Hf5TeSe7 in #8; r2SCAN; mean distance from Te to its 3 nearest neighbours: 2.820 Å; mean distance from Se to its 3 nearest neighbours: 2.693 Å
Bi5SbTe8S in #8; r2SCAN+D3(BJ); mean distance from Te to its 3 nearest neighbours: 3.111 Å; mean distance from S to its 3 nearest neighbours: 2.769 Å
Ni2CuTeS5 in #8; r2SCAN+D3(BJ); mean distance from Te to its 3 nearest neighbours: 2.560 Å; mean distance from S to its 3 nearest neighbours: 2.305 Å
HfZrTaTe2Se4 in #8; r2SCAN+D3(BJ); mean distance from Te to its 3 nearest neighbours: 2.855 Å; mean distance from Se to its 3 nearest neighbours: 2.651 Å
Bi3GaS3Te3 in #6; r2SCAN+rVV10; mean distance from Te to its 3 nearest neighbours: 2.976 Å
In2Te4S in C2/m; HSE06+D3; mean distance from Te to its 3 nearest neighbours: 2.794 Å; mean distance from S to its 3 nearest neighbours: 2.765 Å
PbBi2Te2Se2 in #10; r2SCAN+rVV10; mean distance from Te to its 3 nearest neighbours: 3.105 Å; mean distance from Se to its 3 nearest neighbours: 3.000 Å
Al4Si4Te3Se in #6; r2SCAN+rVV10; mean distance from Te to its 3 nearest neighbours: 2.640 Å; mean distance from Se to its 3 nearest neighbours: 2.473 Å
As2Te2S in C2/m; r2SCAN+D3(BJ); mean distance from Te to its 3 nearest neighbours: 2.809 Å; mean distance from S to its 3 nearest neighbours: 2.552 Å
Cu4Zr2Te5S in #8; r2SCAN; mean distance from Te to its 3 nearest neighbours: 2.643 Å; mean distance from S to its 3 nearest neighbours: 2.414 Å
RbSc5Te4Se4 in #8; r2SCAN; mean distance from Te to its 3 nearest neighbours: 2.908 Å; mean distance from Se to its 3 nearest neighbours: 2.713 Å
Sb16TeSe5 in #10; r2SCAN+rVV10; mean distance from Te to its 3 nearest neighbours: 3.106 Å; mean distance from Se to its 3 nearest neighbours: 2.885 Å